DFT results

Compound, Symmetry, System, Functional, Result
Zr2Zn3Al3, Pmmm, -, PET-MAD-S 1.6 (machine-learned potential), incompressibility 101 GPa
AlB2-type MnB2, -, +2.25% shear strain between [1-100] and [0001], r2SCAN, average nearest-neighbour interatomic distance 1.915 Å; shortest bond length from Mn to its first coordination sphere 2.275 Å; distance from manganese to the furthest atom in its first coordination sphere 2.326 Å